Calculated properties

crystal; space group; system; theory; remark; result; measured
PtLi7; Fm-3m; on the lattice of PtAg7; vdW-DF-cx; -; mean density of states in a window of roughly ±0.2 eV centred on EF 0.382 states/eV per atom; -
tetragonal CaAuGa6; P4/mmm, #123; -; DFT (PBEsol); doubtful: the k-mesh, or the interpolation on it, may be too coarse; mean density of states in a window of roughly ±0.2 eV centred on EF 0.292 states/eV per atom; -
rhombohedral ScYAsSb; R3m, #160; -; hybrid DFT (HSE06); -; "mean density of states in a window of roughly ±0.2 eV centred on EF 0.108 states/eV per atom; Voigt–Reuss–Hill shear modulus 47.38 GPa; VRH-averaged elastic modulus E 117.7 GPa; C11 133.8 GPa; C12 39.96 GPa; C13 52.55 GPa"; -
hexagonal SrPdAs; P-6m2, #187; constrained to the BaPdAs lattice; sX-LDA; -; "mean density of states in a window of roughly ±0.2 eV centred on EF 0.403 states/eV per atom; average Fermi velocity 6.690 10⁵ m/s"; -
CaCoSb2; P4/nmm; at 6 GPa; BEEF-vdW; -; "mean density of states in a window of roughly ±0.2 eV centred on EF 0.535 states/eV per atom; spin polarization around the Fermi energy 10.13 %; maximum site-projected spin moment 0.615 μB"; -
orthorhombic Ta9Cu; Cmmm, #65; constrained to the V9Cu lattice; AM05; -; mean density of states in a window of roughly ±0.2 eV centred on EF 0.816 states/eV per atom; -
tetragonal Bi2Sc2O; P4/mmm, #123; at 8 gigapascals; DFT (LDA); -; mean density of states in a window of roughly ±0.2 eV centred on EF 0.795 states/eV per atom; -
tetragonal Ir2CoAl4; P4/mmm, #123; -; PBEsol+SOC; -; "mean density of states in a window of roughly ±0.2 eV centred on EF 0.411 states/eV per atom; maximum site-projected spin moment 0.482 μB; maximum on-site orbital magnetic moment (absolute value) 0.015 μB"; -
cubic Zn2Si; Fm-3m, #225; -; DFT (PBEsol); -; "mean density of states in a window of roughly ±0.2 eV centred on EF 0.220 states/eV per atom; average Fermi velocity 10.11 10⁵ m/s"; -
tetragonal WCrPd4; P4/mmm, #123; -; AM05; "not the ground state; doubtful"; mean density of states in a window of roughly ±0.2 eV centred on EF 0.952 states/eV per atom; -
Sc2PdSb3; P-4m2; +0.75% biaxial strain in the (001) plane; SCAN+rVV10; -; "mean density of states in a window of roughly ±0.2 eV centred on EF 0.622 states/eV per atom; E_strain 1.097 meV/atom; mean biaxial stress (tension positive) 1.064 GPa"; -
tetragonal PdCuAsO; P4/nmm, #129; -; DFT (PBEsol); -; mean density of states in a window of roughly ±0.2 eV centred on EF 0.520 states/eV per atom; -
orthorhombic LaPtGe2; Cmcm, #63; -; DFT (PBEsol); -; mean density of states in a window of roughly ±0.2 eV centred on EF 0.362 states/eV per atom; -
tetragonal Ti4Pd; I4/mmm, #139; -; DFT (PBEsol); -; mean density of states in a window of roughly ±0.2 eV centred on EF 1.363 states/eV per atom; -
tetragonal ZrNi2Sb2; I4/mmm, #139; -; hybrid DFT (HSE06); -; mean density of states in a window of roughly ±0.2 eV centred on EF 0.359 states/eV per atom; -
monoclinic Ag2Cd2InGa; Pm, #6; +3.6% (001) biaxial strain; optB88-vdW; -; mean density of states in a window of roughly ±0.2 eV centred on EF 0.336 states/eV per atom; -
orthorhombic La2AgAuSn4; Amm2, #38; constrained to the La2AgAuGa4 lattice; DFT (LDA); -; mean density of states in a window of roughly ±0.2 eV centred on EF 0.454 states/eV per atom; -
hexagonal Pt2Ge; P6_3/mmc, #194; -; DFT (LDA); -; mean density of states in a window of roughly ±0.2 eV centred on EF 0.482 states/eV per atom; -
tetragonal UGeSe; I4/mmm, #139; -; hybrid DFT (HSE06); -; "mean density of states in a window of roughly ±0.2 eV centred on EF 0.153 states/eV per atom; spin polarization around the Fermi energy 34.55 %; maximum site-projected spin moment 1.941 μB"; ordered moment = 0.3 μB (UGeTe type, for U)
orthorhombic Nb6MoPd; Cmmm, #65; -; SCAN; -; mean density of states in a window of roughly ±0.2 eV centred on EF 0.736 states/eV per atom; -
hexagonal Ti3Co2Au3; P-62m, #189; applied [11-20]–[0001] shear of +2.25%; LAK; -; mean density of states in a window of roughly ±0.2 eV centred on EF 0.655 states/eV per atom; -
tetragonal BaRhIrSn2; I-4m2, #119; -1.2% (100) biaxial strain; SCAN; -; mean density of states in a window of roughly ±0.2 eV centred on EF 0.363 states/eV per atom; -
orthorhombic FeCoNi3; Cmcm, #63; -; DFT (r2SCAN); -; "mean density of states in a window of roughly ±0.2 eV centred on EF 0.657 states/eV per atom; spin polarization around the Fermi energy -56.29 %; maximum site-projected spin moment 3.008 μB"; -
orthorhombic Na2HgSnS2Te2; Fmm2, #42; -; DFT (PBEsol); -; mean density of states in a window of roughly ±0.2 eV centred on EF 0.096 states/eV per atom; -
hexagonal Ca2PdCuP2; P-6m2, #187; -; DFT (r2SCAN); -; mean density of states in a window of roughly ±0.2 eV centred on EF 0.210 states/eV per atom; -
monoclinic Zr2CoGe2; C2/m, #12; at 20 gigapascals; DFT (r2SCAN); -; mean density of states in a window of roughly ±0.2 eV centred on EF 0.496 states/eV per atom; -
orthorhombic Au2InBi3; Amm2, #38; -; DFT (r2SCAN); -; mean density of states in a window of roughly ±0.2 eV centred on EF 0.489 states/eV per atom; -
SiSn; P-4m2; -; optB88-vdW; -; mean density of states in a window of roughly ±0.2 eV centred on EF 0.062 states/eV per atom; -
Nb3W3Mo2; Cmm2; +3% uniaxial strain along [100], other dimensions held; DFT (r2SCAN); -; "mean density of states in a window of roughly ±0.2 eV centred on EF 0.582 states/eV per atom; E_strain 18.49 meV/atom; longitudinal stress in uniaxial tension (+) or compression (−) 11.43 GPa"; -
tetragonal Rh5Pd2Zn; I4/mmm, #139; -; DFT (r2SCAN); -; mean density of states in a window of roughly ±0.2 eV centred on EF 1.366 states/eV per atom; -
orthorhombic LiMgLa2Ir2Si4; C222, #21; -; DFT (PBEsol); -; mean density of states in a window of roughly ±0.2 eV centred on EF 0.584 states/eV per atom; -
Pt2Zn4InSi; P-6m2; -; DFT (r2SCAN); -; mean density of states in a window of roughly ±0.2 eV centred on EF 0.172 states/eV per atom; -